GeC₆As₂H₁₈Cl₄ (012) surface [P2₁/c]; r2SCAN+rVV10; specific surface energy: 0.15 J m⁻²